DFT results

clean Co(0001) surface, surface Co atom (bonded to 9 Co, and to Cl of the adsorbate; 0.1 Å above the adsorbate-free surface's top heavy atom; one of 5 alike) beside the adsorbed product of the step MoO2Cl* → MoO2* + Cl* (earlier: MoO2Cl2 dissociates at its bond to Cl), adsorbed at a surface density of 1.19 × 10¹⁴ per cm² by r2SCAN ΔSCF on r2SCAN+rVV10 geometries (remark: its lab check passed, but had no case like this; its calibration, in a metal, may not carry over; the product may have lower forms; about the mean of a spin-split line) → BE(Co 2p3/2) relative to the Fermi edge with single-line experimental calibration 778.32 eV
CoSi2(111) without adsorbates, its outer trilayer consisting of one Co plane between two Si planes, surface Co atom (bonded to H and 7 Si; 0.6 Å below the adsorbate-free surface's top heavy atom) beside reacted SiH2(NHtBu)2 (split into C8H21N2Si (on Co and Si) and H (on Co and Si)), adsorbed at a surface density of 0.91 × 10¹⁴ per cm² by RPBE ΔSCF on r2SCAN+rVV10 geometries (remark: its lab check passed, but had no case like this; its calibration, in a metal, may not carry over; other products may be lower) → BE(Co 2p3/2) relative to the Fermi edge with single-line experimental calibration 778.54 eV